{"formula": "a shorted capacitor of tetragonal (P4mm) BaTiO3 (001) between TiN(001) electrodes", "case": "17 cation planes thick, ending in BaO, rock-salt TiN strained to fit the film, abrupt single-domain model", "xc": "r2SCAN+rVV10", "remark": "not checked against measurements", "lower principal value of the electrode's lattice-mismatch strain when fitted to the film (positive if stretched) [%]": -6.1, "electrode ε1 (higher principal value, matched to film, tensile +) [%]": -6.1}
{"formula": "wurtzite Al0.75Sc0.25N(0001) sandwiched between short-circuited Hf(0001) electrodes", "case": "t = 8 cation layers, cation-ordered alloy (minority species in zigzag chains), Hf (hcp) strained to lattice-match the film, monodomain state", "xc": "r2SCAN+rVV10", "remark": "not checked against measurements", "lower principal value of the electrode's lattice-mismatch strain when fitted to the film (positive if stretched) [%]": 0.8, "electrode ε1 (higher principal value, matched to film, tensile +) [%]": 1.4}
{"formula": "shorted metal-ferroelectric-metal structure of Pca2_1 Hf0.5Zr0.5O2(001) with Hf-terminated HfN(111) as top and bottom electrodes", "case": "cation-ordered monodomain film of 8 cation layers, rocksalt HfN electrodes strained to the film lattice, sharp interfaces, P relative to cubic fluorite", "xc": "r2SCAN+rVV10", "remark": "not checked against measurements", "lower principal value of the electrode's lattice-mismatch strain when fitted to the film (positive if stretched) [%]": -5.3, "electrode ε1 (higher principal value, matched to film, tensile +) [%]": -5.1}
{"formula": "a shorted capacitor of wurtzite GaN (0001) between Ta-ended TaC(111) electrodes", "case": "8 cation planes thick, rock-salt TaC strained to fit the film, single domain", "xc": "r2SCAN+rVV10", "remark": "not checked against measurements", "lower principal value of the electrode's lattice-mismatch strain when fitted to the film (positive if stretched) [%]": 1.0, "electrode ε1 (higher principal value, matched to film, tensile +) [%]": 1.0}
{"formula": "shorted GaN thin-film capacitor (wurtzite structure, (0001) orientation) with WN(0001) electrodes terminated by tungsten", "case": "8 cation planes thick, NiAs-type WN strained to fit the film, single domain", "xc": "r2SCAN+rVV10", "remark": "not checked against measurements", "lower principal value of the electrode's lattice-mismatch strain when fitted to the film (positive if stretched) [%]": -2.5, "electrode ε1 (higher principal value, matched to film, tensile +) [%]": -2.5}
{"formula": "T-phase (P4mm) KNbO3 (001) layer between two grounded Ir (001) contacts", "case": "17 cation planes thick, ending in KO, fcc Ir strained to fit the film, abrupt single-domain model", "xc": "r2SCAN+rVV10", "remark": "not checked against measurements", "lower principal value of the electrode's lattice-mismatch strain when fitted to the film (positive if stretched) [%]": 3.2, "electrode ε1 (higher principal value, matched to film, tensile +) [%]": 3.2}
{"formula": "shorted metal-ferroelectric-metal structure of Pca2_1 HfO2(001) with O-terminated RuO2(100) as top and bottom electrodes", "case": "8 cation planes thick, rutile RuO2 strained to fit the film, abrupt single-domain model, polarization counted from cubic fluorite", "xc": "r2SCAN+rVV10", "remark": "not checked against measurements", "lower principal value of the electrode's lattice-mismatch strain when fitted to the film (positive if stretched) [%]": -4.4, "electrode ε1 (higher principal value, matched to film, tensile +) [%]": -1.7}
{"formula": "wurtzite Al0.67Sc0.33N(0001) film sandwiched between two Al(001) electrodes under short-circuit boundary conditions", "case": "MFM stack with abrupt interfaces, single-domain FE of 8 cation layers, lower-fraction cation in ordered zigzag chains, FCC aluminum strained to the FE lattice", "xc": "r2SCAN+rVV10", "remark": "not checked against measurements", "lower principal value of the electrode's lattice-mismatch strain when fitted to the film (positive if stretched) [%]": 0.0, "electrode ε1 (higher principal value, matched to film, tensile +) [%]": 4.5}
{"formula": "a shorted capacitor of tetragonal (P4mm) KNbO3 (001) between Pd(001) electrodes", "case": "16 cation planes thick, ending in NbO2 below and KO above, fcc Pd strained to fit the film, abrupt single-domain model", "xc": "r2SCAN+rVV10", "remark": "not checked against measurements", "lower principal value of the electrode's lattice-mismatch strain when fitted to the film (positive if stretched) [%]": 1.8, "electrode ε1 (higher principal value, matched to film, tensile +) [%]": 1.8}
{"formula": "a shorted capacitor of tetragonal (P4mm) PbTiO3 (001) between RuO2-ended SrRuO3(001) electrodes", "case": "17 cation planes thick, ending in PbO, at -1% biaxial strain, cubic perovskite SrRuO3 strained to fit the film, abrupt single-domain model", "xc": "r2SCAN+rVV10", "remark": "not checked against measurements", "lower principal value of the electrode's lattice-mismatch strain when fitted to the film (positive if stretched) [%]": -2.0, "electrode ε1 (higher principal value, matched to film, tensile +) [%]": -2.0}
{"formula": "shorted FeCAP made of (001)-oriented Pca21 ZrO2 and V(110) electrodes", "case": "8-cation-layer film, bcc-V strained to the film lattice, abrupt monodomain model, polarization referenced to the cubic fluorite phase", "xc": "r2SCAN+rVV10", "remark": "not checked against measurements", "lower principal value of the electrode's lattice-mismatch strain when fitted to the film (positive if stretched) [%]": 2.1, "electrode ε1 (higher principal value, matched to film, tensile +) [%]": 4.0}
{"formula": "wurtzite AlN(0001) slab between two NiAl(110) contacts held at equal potential", "case": "tFE = 8 cation layers, NiAl (CsCl type) strained to match the FE, single domain, abrupt metal/FE interfaces", "xc": "r2SCAN+rVV10", "remark": "not checked against measurements", "lower principal value of the electrode's lattice-mismatch strain when fitted to the film (positive if stretched) [%]": -6.0, "electrode ε1 (higher principal value, matched to film, tensile +) [%]": -4.1}
{"formula": "wurtzite Al0.75Sc0.25N(0001) sandwiched between short-circuited Co(0001) electrodes", "case": "hcp cobalt contacts strained to fit a film 8 cation layers thick, ordered alloy with the less common cation in zigzag chains, sharp interfaces, single polarization domain", "xc": "r2SCAN+rVV10", "remark": "not checked against measurements", "lower principal value of the electrode's lattice-mismatch strain when fitted to the film (positive if stretched) [%]": -1.7, "electrode ε1 (higher principal value, matched to film, tensile +) [%]": -1.0}
{"formula": "a shorted capacitor of polar (Pca21) HfO2 (001) between Ti-ended TiN(111) electrodes", "case": "8 cation planes thick, rock-salt TiN strained to fit the film, abrupt single-domain model, polarization counted from cubic fluorite", "xc": "r2SCAN+rVV10", "remark": "not checked against measurements", "lower principal value of the electrode's lattice-mismatch strain when fitted to the film (positive if stretched) [%]": 0.7, "electrode ε1 (higher principal value, matched to film, tensile +) [%]": 1.0}
{"formula": "shorted FeCAP made of (001)-oriented Pca21 Hf0.5Zr0.5O2 and Pd(111) electrodes", "case": "8 cation layers thick, ordered alloy, fcc Pd strained to match the film, abrupt interfaces, single domain, polarization relative to cubic fluorite", "xc": "r2SCAN+rVV10", "remark": "not checked against measurements", "lower principal value of the electrode's lattice-mismatch strain when fitted to the film (positive if stretched) [%]": -4.9, "electrode ε1 (higher principal value, matched to film, tensile +) [%]": 5.4}
{"formula": "SrRuO3(001)/wz-AlN(0001)/SrRuO3(001) heterostructure in short circuit with SrO electrode termination at both interfaces", "case": "monodomain film of 8 cation layers, SrRuO3 in the cubic perovskite structure strained to match it, abrupt interfaces", "xc": "r2SCAN+rVV10", "remark": "not checked against measurements", "lower principal value of the electrode's lattice-mismatch strain when fitted to the film (positive if stretched) [%]": -3.1, "electrode ε1 (higher principal value, matched to film, tensile +) [%]": 0.7}